Relaxed structures from a DFT study of a free-standing (100) film of 8 cation layers cut from rock salt (Fm-3m) ZnO; 2×2 cell, with 2 HF taken up on each face per 36 Å² cell

They can include metastable forms, forms that only their symmetry keeps from distorting, and reference structures, such as a clean host or a free molecule. Many lattices were held, and may come from another functional. Learned potentials proposed many of the starting structures, and made any amorphous part.

A film (4 F, 4 H, 32 O and 32 Zn atoms), relaxed in r2SCAN+rVV10:
72
Lattice="6.0236 0 0 0 6.0236 0 0 0 35.1" pbc="T T F"
H 1.59 1.275 6.982
O 1.135 1.465 7.806
F 1.552 4.617 7.785
H 4.058 3.031 8.301
Zn 1.668 3.007 8.77
Zn 1.442 0.045 9.151
O 3.652 3.005 9.178
F 0.171 3.044 10.019
O 3.087 0.008 10.073
Zn 4.509 1.404 10.125
Zn 4.48 4.615 10.141
O 5.845 6.009 10.113
Zn 2.913 0.004 12.13
O 4.496 1.606 12.125
O 4.488 4.43 12.14
Zn 0.103 6.023 12.137
Zn 0.061 3.014 12.248
O 1.521 1.549 12.297
O 1.523 4.478 12.308
Zn 2.969 3.011 12.354
O 3.045 0.007 14.319
O 5.993 0.005 14.28
Zn 4.524 1.496 14.336
Zn 4.523 4.532 14.336
Zn 1.501 1.496 14.366
O 3.041 3.009 14.418
O 5.993 3.01 14.377
Zn 1.502 4.532 14.367
Zn 3.021 -0.001 16.476
O 1.496 1.493 16.477
O 4.531 1.493 16.506
Zn 3.022 3.016 16.491
Zn 6.017 3.016 16.48
O 1.496 4.535 16.461
O 4.53 4.534 16.487
Zn 6.017 6.023 16.483
Zn 1.513 1.505 18.603
Zn 4.513 1.505 18.618
O 0.003 3.029 18.624
O 3.011 3.028 18.588
Zn 1.513 4.521 18.621
Zn 4.513 4.521 18.615
O 0.003 6.01 18.642
O 3.011 6.01 18.603
O 1.538 1.513 20.685
O 4.486 1.511 20.714
Zn 6.021 3.025 20.731
Zn 6.022 6.013 20.732
Zn 3.017 3.025 20.762
O 1.542 4.515 20.788
O 4.486 4.516 20.809
Zn 3.015 6.013 20.76
Zn 1.463 1.509 22.744
O 0.014 0.043 22.789
O 0.013 2.972 22.798
Zn 4.578 1.506 22.85
O 2.986 0.093 22.959
O 2.993 2.916 22.974
Zn 1.407 4.517 22.966
Zn 4.62 4.521 22.962
Zn 3.004 3.117 24.974
O 1.582 4.514 25.021
O 4.341 4.536 24.989
Zn 2.976 5.93 24.957
F 4.693 1.479 25.084
O 2.149 1.516 25.92
Zn 5.963 4.475 25.949
Zn 0.165 1.512 26.335
H 2.556 1.491 26.797
O 5.668 3.058 27.298
F 0.061 5.925 27.319
H 0.104 3.251 28.118

A film (4 F, 4 H, 32 O and 32 Zn atoms), relaxed in r2SCAN+rVV10:
72
Lattice="6.0236 0 0 0 6.0236 0 0 0 33.7" pbc="T T F"
H 4.706 3.272 7.025
O 4.096 3.996 7.242
F 4.745 1.301 7.545
H 3.402 3.524 7.833
Zn 4.68 5.475 8.385
O 2.626 2.942 9.055
O 3.085 0.032 9.412
Zn 1.454 1.413 9.353
Zn 4.228 1.836 9.395
F 5.924 2.969 9.415
O 0.258 5.889 9.362
Zn 1.681 4.558 9.453
O 4.509 1.566 11.415
Zn 5.976 5.98 11.433
O 1.49 1.527 11.479
O 1.522 4.473 11.544
Zn 3.075 5.999 11.48
Zn 3.006 3.037 11.597
Zn 6.005 3.039 11.574
O 4.517 4.488 11.627
O 3.007 0.027 13.624
O 6.019 0.024 13.614
Zn 1.498 1.491 13.624
Zn 4.519 1.502 13.667
O 0.005 2.989 13.687
O 3.005 2.985 13.688
Zn 1.502 4.536 13.659
Zn 4.519 4.527 13.669
Zn 0 0.004 15.781
Zn 3.007 0.006 15.784
O 1.502 1.494 15.804
O 4.516 1.495 15.801
Zn 0.002 3.011 15.789
Zn 3.005 3.01 15.787
O 1.503 4.535 15.767
O 4.513 4.533 15.769
Zn 1.498 1.512 17.912
Zn 4.52 1.512 17.913
O 3.01 3.029 17.898
O 6.019 3.031 17.896
Zn 1.501 4.518 17.917
Zn 4.517 4.518 17.916
O 3.009 6.015 17.931
O 6.019 6.013 17.933
O 1.498 1.542 20.012
O 4.523 1.537 20.013
Zn 3.012 3.023 20.032
Zn 3.013 6.022 20.029
Zn 6.018 6.015 20.042
Zn 6.015 3.037 20.076
O 1.501 4.5 20.075
O 4.512 4.501 20.087
O 3.011 0.04 22.072
Zn 1.499 1.493 22.103
Zn 4.498 1.49 22.126
O 0.017 0.055 22.157
O 6.008 3.001 22.221
Zn 1.568 4.554 22.219
O 3.002 2.962 22.285
Zn 4.469 4.569 22.266
Zn 0.175 5.994 24.248
F 4.418 1.559 24.286
Zn 2.722 2.691 24.306
Zn 5.972 3.115 24.348
O 1.579 4.496 24.288
O 4.776 4.663 24.338
O 1.12 1.586 24.646
Zn 3.175 5.075 25.316
H 1.897 1.003 25.868
F 3.238 3.226 26.156
O 2.591 0.532 26.458
H 3.201 1.257 26.675

A film (4 F, 4 H, 32 O and 32 Zn atoms), relaxed in r2SCAN+rVV10:
72
Lattice="6.0236 0 0 0 6.0236 0 0 0 35.2" pbc="T T F"
H 4.56 4.71 6.981
F 1.471 4.671 7.831
O 4.593 5.045 7.88
H 2.953 2.561 8.424
Zn 5.977 4.287 8.974
Zn 3.017 4.824 9.008
O 3.024 2.868 9.339
O 6.022 2.709 9.988
O 2.995 0.274 10.146
F 0.014 5.964 10.147
Zn 4.484 1.542 10.163
Zn 1.536 1.561 10.189
O 1.502 1.541 12.229
O 4.501 1.547 12.213
Zn 6.019 3.071 12.175
Zn 3.01 5.937 12.188
O 1.518 4.482 12.323
O 4.508 4.491 12.317
Zn 0.001 5.946 12.3
Zn 3.012 3.048 12.406
O 3.011 0.02 14.376
O 6.021 0.021 14.379
Zn 1.497 1.501 14.395
Zn 4.523 1.5 14.395
O 6.02 2.991 14.414
Zn 1.499 4.517 14.414
Zn 4.522 4.518 14.411
O 3.011 2.986 14.453
Zn 3.011 0.002 16.523
Zn 6.022 0.002 16.545
O 1.502 1.493 16.548
Zn 3.012 3.008 16.549
Zn 6.022 3.009 16.525
O 1.502 4.529 16.522
O 4.518 4.529 16.519
O 4.519 1.493 16.551
Zn 1.505 1.51 18.653
Zn 4.516 1.509 18.675
O 3.012 3.025 18.653
O 6.02 3.024 18.651
Zn 1.505 4.515 18.677
Zn 4.517 4.516 18.659
O 3.012 6.012 18.677
O 6.02 6.012 18.685
O 1.506 1.532 20.75
Zn 6.017 0 20.79
O 4.513 1.526 20.787
Zn 3.016 3.017 20.812
Zn 6.015 3.017 20.804
O 1.505 4.498 20.826
O 4.514 4.497 20.823
Zn 3.015 6.023 20.787
Zn 1.505 1.47 22.796
O 0.011 0.035 22.879
O 3.001 0.028 22.883
Zn 4.517 4.596 22.903
Zn 4.512 1.447 23.023
O 2.997 2.972 22.989
O 6.021 2.975 22.971
Zn 1.503 4.605 23.013
Zn 0.03 2.956 25.01
Zn 2.978 2.975 25.04
O 1.489 4.243 25.055
F 4.533 4.577 25.053
O 4.517 1.809 25.213
O 1.519 1.65 25.862
Zn 4.472 0.23 26.226
Zn 1.511 5.717 26.193
H 1.445 1.956 26.776
O 3.088 5.495 27.32
F 5.989 5.87 27.37
H 3.054 5.829 28.219

A film (4 F, 4 H, 32 O and 32 Zn atoms), relaxed in r2SCAN+rVV10:
72
Lattice="6.0236 0 0 0 6.0236 0 0 0 34.9" pbc="T T F"
H 1.36 0.988 6.978
H 4.375 1.959 6.975
O 4.554 1.306 7.657
O 1.54 1.644 7.656
Zn 3.008 1.161 8.816
Zn 6.02 1.796 8.817
F 6.019 0.088 9.905
F 3.007 2.869 9.902
O 6.011 3.345 9.872
O 2.999 5.635 9.871
Zn 1.5 4.481 10.05
Zn 4.512 4.5 10.05
Zn 3.006 0.044 12.06
Zn 6.018 2.922 12.062
O 1.499 4.494 12.08
O 4.509 4.496 12.08
Zn 6.021 0.048 12.176
O 1.502 1.484 12.174
O 4.512 1.483 12.173
Zn 3.008 2.919 12.177
O 6.017 3.012 14.242
Zn 1.501 4.501 14.246
Zn 4.514 4.502 14.247
O 3.006 5.988 14.247
Zn 1.501 1.489 14.266
Zn 4.514 1.489 14.264
O 3.006 3.016 14.265
O 6.018 5.983 14.261
O 1.496 1.491 16.377
O 4.516 1.491 16.375
Zn 3.007 3.003 16.39
Zn 6.019 3.003 16.379
O 1.495 4.503 16.394
O 4.515 4.503 16.397
Zn 3.006 6.005 16.378
Zn 6.018 6.005 16.391
Zn 1.504 1.494 18.522
Zn 4.506 1.493 18.509
O 3.004 2.994 18.507
O 6.016 2.994 18.524
Zn 1.504 4.506 18.511
Zn 4.506 4.506 18.524
O 3.004 6.014 18.504
O 6.016 6.014 18.527
O 4.485 1.491 20.639
Zn 6.014 2.998 20.635
O 1.518 4.503 20.636
Zn 6.014 6.012 20.637
O 1.513 1.491 20.658
Zn 3.002 2.998 20.655
O 4.489 4.503 20.653
Zn 3.002 6.011 20.654
Zn 4.572 1.492 22.723
O 6.011 2.999 22.726
Zn 1.42 4.503 22.723
O 6.008 6.01 22.727
Zn 1.424 1.491 22.839
O 3.001 2.989 22.82
Zn 4.569 4.504 22.839
O 2.994 6 22.82
Zn 3.002 2.988 24.85
Zn 2.994 6 24.849
O 1.852 1.485 25.029
F 4.618 1.478 24.993
F 1.375 4.489 24.995
O 4.142 4.497 25.027
Zn 0.302 1.459 26.082
Zn 5.691 4.47 26.081
O 5.834 2.927 27.241
O 0.148 5.94 27.242
H 5.513 0.097 27.918
H 0.461 3.105 27.925
